Simulation summary

DFT-r2SCAN run on zirconium silicate (No. 141) finished: ε_static (polaron model input) = 12.4, average energy of the polar LO modes = 82 meV